Simulation summary

the reaction Hf(CH3)(Cp)* → Hf(CH3)* + (Cp)* on Hf/N-terminated HfN(100) was studied in rev-vdW-DF2 (remark: this method missed its lab check; DFT didn't follow the whole path), where its transition-state energy relative to the adsorbed reactant equals 1.56 eV. the reaction C2H2* → 2 CH* on Rh(100) was studied in rev-vdW-DF2 (remark: this method missed its lab check), where its transition-state energy relative to the adsorbed reactant equals 1.21 eV and its ETS relative to the gas-phase reactant equals -2.13 eV.